harmonic transition-state theory on RPBE//rev-vdW-DF2 gives the reaction NH3* → NH2* + H* on Mo(321) precovered with 9.0 CO per nm² (1.11 nm² cell) (remark: the layer has a lower arrangement that the search missed; the search may have missed a lower arrangement of the layer; any barrier to entering the layer is left out) a log10 of the reactive uptake coefficient at 300 °C, excluding site blocking by the layer of -11.3.
harmonic transition-state theory on RPBE//rev-vdW-DF2 gives the reaction Rh(acac)(cod)* → Rh(cyclo[CCH2CH2CHCHCH2CH2CH])(acac)* + H* on Rh(211) precovered with 7.9 NH per nm² (1.78 nm² cell, acac: acetylacetonate, cod: 1,5-cyclooctadiene) (remark: the surface itself rearranges; the layer rearranges into a higher form than its reference, and a lower one may exist; any barrier to entering the layer is left out; may be too fast, as any rise to the separated fragments isn't counted) a log10 of the reactive uptake coefficient at 300 °C, excluding site blocking by the layer of -27.1.
harmonic transition-state theory on RPBE//rev-vdW-DF2 predicts that the reaction chd* → cyclo[CH2CHCHCHCHCH]* + H* on Ru(0001) precovered with 2.9 CH2CHCH2 per nm² (1.02 nm² cell, chd: 1,3-cyclohexadiene) (remark: any barrier to entering the layer is left out; may be too fast, as any rise to the separated fragments isn't counted) has a log10 of the reactive uptake coefficient at 300 °C, excluding site blocking by the layer of -13.7.